Calculated properties

Task: estimate the DFT-r2SCAN result for CoRhSi4 (I41/amd).
Answer: intrinsic resistivity at 300 K 23.5 μΩ·cm

Task: estimate the DFT-r2SCAN result for TaVSb4 (No. 8).
Answer: ρ_calc 9.09 g/cm3, cohesive energy Ec 3.91 eV/atom and density of states at the Fermi level 0.15 per eV per atom

Task: estimate the DFT-r2SCAN result for Cs2Rb3KTa2O8 (No. 146).
Answer: total (electronic + ionic) dielectric constant 6.9

Task: estimate the G0W0 from r2SCAN result for BaPbV2O7 (P21/c) (gap: G0W0).
Answer: calculated lowest direct QP bandgap (G0W0, before subtracting the exciton binding energy) 5.09 eV

Q: What does DFT-r2SCAN give for LiInSb4 (No. 62)?
A: The V/N is 31.8 Å3/atom.

Q: What does DFT-HSE06 give for Sr2LaAlO5 (No. 14)?
A: The calculated smallest valence-to-conduction band separation at the same k-point is 5.76 eV, the ρ_calc is 5.28 g/cm3 and the signed distance to the hull of all other phases (positive above) is 14 meV/atom.

Task: estimate the DFT-r2SCAN result for ErBiO4 (111) (No. 13).
Answer: surface energy 1.05 J m-2

Q: What does DFT-HSE06 give for Pb5MnTi4O15 (No. 75)?
A: The calculated electronic band gap is 1.33 eV.

Q: What does strained cells' levels (r2SCAN, without spin-orbit coupling) give for MgSb2Te4 (R-3m)?
A: The conduction-band deformation potential is 1.8 eV.

Task: estimate the Boltzmann equation in PET-MAD, on a structure that the potential relaxed and DFT didn't result for K6ZnGa4Ge17Si12 (No. 216) (temperature: 300).
Answer: orientationally averaged κph at T = 300 K from the BTE with MLIP force constants 0.76 W/mK, largest eigenvalue of the κl tensor at 300 K (MLIP + BTE) 0.76 W/mK, lattice thermal conductivity along the least conductive direction at 300 K (BTE, machine-learned potential) 0.76 W/mK, κph anisotropy ratio (max/min, 300 K, MLFF + BTE) 1.00, mean lattice contribution to the thermal conductivity at 300 K with all elements monoisotopic (Boltzmann equation, machine-learnt potential) 0.79 W/mK and MLIP-predicted mean relative line width of the phonon modes at 300 K from the Peierls-Boltzmann equation 2.01 %

Q: What does r2SCAN+rVV10 give for K5InSe4 (111) (No. 61)?
A: The surface energy is 0.19 J m-2.

Q: What does HSE06 with independent particles, at long wavelengths give for tantalum oxynitride (No. 109) (wavelength: 193)?
A: The HSE06 independent-particle refractive index in the long-wavelength limit is 2.40 and the HSE06 independent-particle birefringence in the long-wavelength limit is 0.030.